DFT results

single B atom adsorbed on Mo(110)
functional: r2SCAN+rVV10
shortest distance to an Mo atom at the transition state of the lowest-barrier hop: 2.05 Å
Δz from the clean surface's topmost atom, at the saddle point of the hop with the lowest activation energy: 1.41 Å
net atomic charge from Bader analysis at the saddle of the easiest hop: -0.58 e
absolute Hirshfeld spin moment of the adatom at the saddle point of the easiest hop: 0.00 Bohr magnetons